When CdMnPI (Cm) (biaxially strained by +1% in the (001) plane) is calculated with optB86b-vdW, the density of states within about 0.4 eV of the Fermi level is 0.419 states/eV per atom and the largest spin moment on one atom is 3.230 μB.
We ran PET-OMAD-S (machine-learned potential) on Ta₂O₅ (Cmmm) (uniaxial strain ∥ [010]: -1%) and found that its energy relative to the unstrained cell is 1.070 meV/atom and its uniaxial stress, positive in tension is -2.503 GPa.
We ran DFT-PBEsol on zinc-blende AlP (F-43m) (biaxially strained by -1% in the (110) plane) (remark: without LO-TO splitting) and found that its top optical phonon is 444 cm⁻¹. As measured, unstrained AlP (zincblende, F-43m) has a zone-centre TO phonon of 54.62 meV (300 K).
When ordered SrHf₀.₅Ti₀.₅O₃ (P4/mmm) is calculated with DFT-PBEsol, the volume is 13.0 Å³ per atom.